{"compound": "Cr2V3", "space_group": "#139", "system": "(001) slab, 21.8 Å film", "method": "HSE06", "computed VBM–CBM gap [eV]": 0.0}
{"compound": "CuNbO3", "space_group": "#148", "method": "evGW@r2SCAN", "computed VBM–CBM gap [eV]": 2.1, "experiment": "CuNbO3 (C2/m): band gap 2.0 eV (approximate value)"}
{"compound": "Ba2O6SeSr", "space_group": "#225", "system": "(110) slab, 5.9 Å film", "method": "HSE06", "computed VBM–CBM gap [eV]": 2.8}
{"compound": "CuCo2As2O8", "space_group": "P-1", "system": "(001) surface, 6.2 Å film", "method": "PBEsol", "computed VBM–CBM gap [eV]": 0.0}
{"compound": "ScZr5Rh6", "space_group": "Cmmm", "system": "(010) surface, 13.8 Å film", "method": "HSEsol", "computed VBM–CBM gap [eV]": 0.0}
{"compound": "Y3Lu3Ru4Ni2", "space_group": "I4/mmm", "method": "LDA", "computed VBM–CBM gap [eV]": 0.0}
{"compound": "Au8Sn", "space_group": "I4/mmm", "system": "(100) surface, 8.8 Å film", "method": "PBEsol", "computed VBM–CBM gap [eV]": 0.0}
{"compound": "AgCu5Pt4", "space_group": "#123", "system": "(101) slab, 8.1 Å film", "method": "optPBE-vdW", "computed VBM–CBM gap [eV]": 0.0}
{"compound": "BC7Nb4", "space_group": "#187", "method": "MS-B86bl", "computed VBM–CBM gap [eV]": 0.0}
{"compound": "Al2GaLa2Si3", "space_group": "#6", "method": "optB88-vdW", "computed VBM–CBM gap [eV]": 0.0}
{"compound": "HgInPSe", "space_group": "R3m", "system": "(11-20) surface, 8.4 Å film", "method": "WC", "computed VBM–CBM gap [eV]": 1.2}
{"compound": "HgS3Zn2", "space_group": "#160", "system": "(11-20) slab, 5.8 Å film", "method": "HSE06", "computed VBM–CBM gap [eV]": 2.9}
{"compound": "GeNNiSr", "space_group": "#129", "system": "(100) slab, 5.6 Å film", "method": "r2SCAN", "computed VBM–CBM gap [eV]": 0.0}
{"compound": "Be2Si2SbAs3", "space_group": "C2", "method": "r2SCAN", "computed VBM–CBM gap [eV]": 1.1}
{"compound": "Al3PtSi2Y3", "space_group": "#189", "system": "(10-10) slab, 17.8 Å film", "method": "HSE12", "computed VBM–CBM gap [eV]": 0.0}
{"compound": "Ga4O8Si", "space_group": "#12", "system": "(110) slab, 8.5 Å film", "method": "HSE06", "computed VBM–CBM gap [eV]": 3.9}